[r2SCAN meta-GGA] zinc-blende GaAs (F-43m), Mg on Ga's site next to O on As's site, charge 0, Cs symmetry, local vibrational mode: the 2nd highest of 4: share of the mode's kinetic energy (on the defect's O) = 0.92, share of the mode's kinetic energy (on a Ga 1.97 Å from the defect's O, the higher in share of 2 such) = 0.03, share of the mode's kinetic energy (on a Ga 1.97 Å from the defect's O, the lower in share of 2 such) = 0.03, angle of the motion from a ⟨110⟩ direction (for the defect's O) = 1 degrees
[PBEsol ΔSCF on r2SCAN+rVV10 geometries] clean anatase-TiO2(101) slab, surface Ti atom (bonded to 5 O, and to As of the adsorbate; 0.8 Å below the adsorbate-free surface's top heavy atom) beside intact adsorbed AsH3, adsorbed at an areal density of 0.86/nm² (remark: its lab check passed, but had no case like this; less sure for a transition metal in a compound): core-level Ti 2p3/2 binding-energy shift (relative to the substrate's own line) = -0.10 eV
[RPBE on rescaled r2SCAN geometries] cubic CoSi (cobalt monosilicide) (#198), free-standing (111) nanofilm (thickness 0.76 nm), non-symmetric slab of 12 atomic layers, top terminated by Co at 0.71 Å above the next Si plane, ordered F adsorbate layer at 3 atoms/nm² on that face (remark: functionals differ widely on its moments): density of states at the Fermi level (per atom of the conductor) = 0.675 states/(eV atom)
[rev-vdW-DF2] antiparallel bilayer of GaSe-type AlS midway between AbbA BaaB and AbbA CbbC stacking, bottom-up stacking notation, uppercase anions (remark: not checked against measurements): energy relative to AbbA BaaB stacking = 12.59 meV per unit cell, interlayer spacing between the facing atomic planes = 3.277 Å